Task: estimate the r2SCAN on HSE06 geometries result for a nearest-neighbor Si_Hf–Li_i pair in monoclinic HfO2 (charge 0, spin 1/2, about C1 symmetry, nucleus: Si with 3 O at 1.64 to 1.67 Å and 1 Li at 2.36 Å, part of the defect and with the most spin) (remark: this charge is never the stable one).
Answer: net spin on the atom (in its Voronoi cell) 0.534 electrons